Task: estimate the HSE06 result for LuSc₃S₄F₄ (space group No. 107).
Answer: highest zone-center phonon frequency of the computed cell 430.5 cm-1 and formation energy referenced to the P4/nmm phases of ScSF and LuSF 12.05 meV/atom